First-principles data

Within PBEsol, K3RbSnGeAs4 (P1, triclinic) is found to have an orientationally averaged effective hole mass (harmonic average) of 1.063 mₑ, an isotropic shear modulus μ (Hill approximation) of 8.21 GPa, a Young's modulus (Voigt–Reuss–Hill average) of 21.72 GPa, a maximum zone-centre vibrational frequency of the computational cell of 249.4 cm-1, a mixing enthalpy with respect to Cm K3RbGe2As4 and Cm K3RbSn2As4 of 4.202 meV per atom and a νH of 0.324.
ordered W1.5Mo3.5Ta (Immm, orthorhombic) was studied in PET-OMAD-S (machine-learned potential), where its bulk elastic modulus equals 258 GPa.
Within r2SCAN, MoNi (Pmma, orthorhombic) (using the MoPt cell parameters) (remark: without LO-TO splitting) is found to have a highest phonon wavenumber at q = 0 (without LO–TO splitting) of 154 cm-1.
Mg2PdAl (P63/mmc, hexagonal) was studied in PBEsol, where its bulk elastic modulus equals 81 GPa.